HfTe3 (#11), Nb replacing Hf (NbHf), 1 in 8 by MGGAC -> D(E) averaged from about 0.4 eV below to about 0.4 eV above EF 0.239 states/eV per atom
Ag4BiSb3O4S4 (I4mm) by SevenNet-l3i5+D3(BJ) (machine-learned potential) -> ΔHf -0.67 eV/atom